Ca$_{3}$MgSn$_{2}$ (No. 72) (at 300 K) was studied in r2SCAN, where its κ$_{L}$,a equals 1.9 W m⁻¹ K⁻¹, its κ$_{lat}$ (b axis) equals 1.9 W m⁻¹ K⁻¹ and its κ$_{L}$,c equals 2.5 W m⁻¹ K⁻¹.